First-principles data

At the r2SCAN level, polar orthorhombic (Pca21) ZrO2 with Ga on 6.25% of the cation sites and compensating vacancies on 1.56% of the O sites ((111) film at +2% biaxial strain, one quasi-random Zr30Ga2O63 cell, single domain, axis 1 the long one and 3 along the polarization as counted from fluorite) (remark: not checked against measurements; the polar phase is strongly distorted) shows a C$_{11}$ of 213 GPa, a C$_{22}$ of 313 GPa, a C$_{33}$ of 358 GPa, a C$_{23}$ of 97 GPa, a C$_{13}$ of 50 GPa and a C$_{12}$ of 49 GPa.